Formula; Space group; Case; lab value; Functional; Remark; Result
CoAsP(001); P21/c, monoclinic; spin-paired calculation; -; r2SCAN; -; specific surface energy 1.32 J/m²
ThAuH(041); Cmcm, orthorhombic; -; -; r2SCAN; -; WF 3.46 eV
Cs4B5C25; Amm2, orthorhombic; -; -; r2SCAN; -; "calculated density 2.90 g/cm^3; formation energy with respect to competing phases 15 meV per atom; cohesive energy of the solid 6.73 eV atom⁻¹; D(E_F) 0.06 per eV per atom"
Cd2In8SnSe3S13; R3m, rhombohedral; -; -; r2SCAN+rVV10; -; "modulus of rigidity 23 GPa; Young's modulus of elasticity 62 GPa"
CuMn15Se15Br; Cm, monoclinic; -; -; HSE06; -; mean atomic volume 25.8 Å^3/atom
CaCu5-type LaCo5; -; -; density = 8.03 g/cm³ (approximate); r2SCAN; -; "calculated density 8.16 g/cm^3; cohesive energy of the solid 4.55 eV atom⁻¹; D(E_F) 0.829 per eV per atom"
tin(II) tetraborate; Cc, monoclinic; -; -; r2SCAN; -; enthalpy of formation -2.34 eV atom⁻¹
TaNi2Te3; P21/m; (10-1) surface, no spin; -; PBEsol; -; WF 4.54 eV
Fe3V2O8(AsO4); Cmcm, orthorhombic; (010) slab; -; r2SCAN+U; -; specific surface energy 0.68 J/m²
W7Mo; Im-3m; -; -; r2SCAN; -; K_0 313 GPa
NaAlTe2(110); I4/mcm, tetragonal; -; -; r2SCAN+rVV10; may be polar; specific surface energy 0.79 J/m²
antimony arsenide; R3m, rhombohedral; -; -; r2SCAN+D4; -; K_0 43 GPa